DFT results

We ran rev-vdW-DF2 on the step from cyclo[C(C(CH₂)(CH₃))CH(O)CHC(CH₂)CHCH]* and O* (initial state) to cyclo[C(C(CH₂)₂)CH(O)CHC(CH₂)CHCH]* and OH* (final state) on the Ru(0001) facet (remark: not checked against measurements) and found that its reaction energy (each species adsorbed separately) is 0.07 eV.
We ran r2SCAN on r2SCAN+rVV10 geometries on the reaction P-O + HCl → P-Cl + H-O of one molecule with one P-O bond in P-doped silica glass (PSG, atomic P/Si = 1/8, Si₃₂P₄O₇₄ supercell) (lowest located in a site search for this bond type) (remark: the same calculation in r2SCAN+rVV10 missed its lab check on reaction energies; the glass is a bond-switching model) and found that its reaction energy (from the free gas and the empty glass, negative if favourable) is 0.04 eV.
We ran rev-vdW-DF2 on the reaction CH3* → CH2* + H* on Si-terminated HfSi(210) (axes b < c < a) (remark: not checked against measurements) and found that its reaction energy (each species adsorbed separately) is -0.16 eV.
When the reaction O-H* + HfCp2Cl2 → O-Hf(C5H5)2Cl* + HCl (HfCp2Cl2 = dichlorobis(cyclopentadienyl)hafnium) at a full inhibitor layer of (dimethylamino)trimethylsilane (bound by SiMe3(NMe2) + H* → SiC3H9* + C2H7N; 2.8 per nm²) on OH-terminated amorphous SiO₂ (4.1 OH nm⁻²) (supercell area of 1.45 nm²) is calculated with HSE06-D3(BJ)//r2SCAN+rVV10 (remark: not checked against measurements; one patch of a glass that a learned potential made; the slab has a lower form), the reaction energy (from the separated reactants to the adsorbed products) is 2.32 eV and the reaction energy (from the separated reactants to the separated products) is 2.17 eV.
When the reaction CH2CCHC* + O* → CHCCHC* + OH* on Ir(111) is calculated with optB88-vdW//rev-vdW-DF2 (remark: not checked against measurements), the reaction energy (each species adsorbed separately) is 0.52 eV.
We ran RPBE//rev-vdW-DF2 on the reaction AlClI* → AlCl* + I* on Al/Co-terminated CoAl(110) (remark: this method puts whole depositions too far uphill; a bond is so stretched that an adsorbate may be little more than its pieces) and found that its reaction energy (each species adsorbed separately) is -0.20 eV.
When the reaction Mo(PhEt)2* → Mo(cyclo[C(CHCH3)CHCHCHCHCH])(PhEt)* + H* on Mo(110) (PhEt: ethylbenzene) is calculated with rev-vdW-DF2 (remark: this method puts whole depositions too far uphill), the reaction energy (each species adsorbed separately) is -3.53 eV.
When the Langmuir–Hinshelwood step WCl₆* + AlH₂* → WCl₅* + AlH₂Cl* on W(110) is calculated with RPBE//rev-vdW-DF2 (remark: this method puts whole depositions too far uphill), the reaction energy (each species adsorbed separately) is -3.55 eV.
We ran rev-vdW-DF2 on the reaction Ru(CH3C(CH)C(CH2)CH3)* → Ru* + CH3C(CH)C(CH2)CH3* on Ru/Si-terminated CsCl-type RuSi(110) (remark: this method puts whole depositions too far uphill) and found that its reaction energy (each species adsorbed separately) is 0.93 eV.
We ran rev-vdW-DF2//r2SCAN+rVV10 on the reaction [C6H6N]* + Ru(tmm)(CO)3 → [C6H6N]Ru(tmm)(CO)2* + CO (Ru(tmm)(CO)3 = tricarbonyl(trimethylenemethane)ruthenium) at a full inhibitor layer of aniline (bound by aniline + OH* → C6H6N* + H2O; 2.3 per nm²) on hydroxylated ZrO₂(-111) in the monoclinic phase, with 4.5 bridging OH/nm² (supercell area of 1.33 nm²) (remark: not checked against measurements; the separated products may be too high) and found that its reaction energy (from the separated reactants to the separated products) is 1.02 eV.
When the reaction Ti(CH3CH(CH3)O)3* → Ti(CH3CH(CH3)O)2* + CH3CH(CH3)O* on N/Ti-terminated TiN(100) is calculated with rev-vdW-DF2 (remark: this method puts whole depositions too far uphill), the reaction energy (each species adsorbed separately) is 0.85 eV.
When CH₃I* → CH₃* + I* on Cu(111) is calculated with r2SCAN+rVV10//rev-vdW-DF2 (remark: not checked against measurements), the reaction energy (each species adsorbed separately) is -1.35 eV.
We ran r2SCAN+rVV10//rev-vdW-DF2 on the reaction NbCp(CO)2* → Nb(CO)2* + (Cp)* on Si-terminated NbSi2(10-12) (remark: this method puts whole depositions too far uphill) and found that its reaction energy (each species adsorbed separately) is 1.18 eV.
We ran rev-vdW-DF2//r2SCAN+rVV10 on the reaction GaCl3(g) → GaCl2* + Cl* (dissociative adsorption) at two neighbouring top atoms (bare Si and bare Si) on otherwise hydrogen-terminated Si(111) surface (surface supercell of 1.15 nm²) (remark: not checked against measurements) and found that its reaction energy (from the separated reactants to the product) is -3.09 eV.
We ran r2SCAN+rVV10 on the reaction O-H* + RuO4 → O-RuO3(OH)* on OH-terminated amorphous HfO₂ (6.7 OH nm⁻²) (supercell area of 1.19 nm²) (remark: not checked against measurements; one patch of a glass that a learned potential made) and found that its reaction energy (from the separated reactants to the adsorbed products) is -0.08 eV.
When the etch step (*Ge)2(*GeF)SiF + H(g) → (*Ge)2SiHF + *GeF• (H• breaking the Si-Ge dimer bond, from the Si side) on Si0.5Ge0.5(100)-(2×1), with one F on each dimer atom (at a site where one Si atom starts bonded to F at 1.59, Ge at 2.38, Ge at 2.39, Ge at 2.46 Å, 1.22 nm² cell) is calculated with r2SCAN+rVV10 (remark: not checked against measurements; one random arrangement of the alloy), the reaction energy (from the separated reactants to the product) is -1.86 eV.